Computed values

At the r²SCAN level, Hf1 Pd5 Sb1 in P4/mmm shows a principal EFG component Vzz at the Sb site of 2.02 ×10²¹ V/m², a Sb-site field-gradient asymmetry parameter of 0.00, a Sb NQCC (absolute value) of 26.6 MHz and a Sb NQR frequency ν_NQR (highest line) of 7.97 MHz.